Calculations on WS<sub>2</sub> containing 10^20.7 Nb atoms/cm³, grown at 1050 °C and anion richness 0.87 (0 = anion-poor, 1 = anion-rich) with HSE06 defect energies with mass action (remark: an upper limit) yield a log10 of the compensating charge density in cm⁻³ of 12.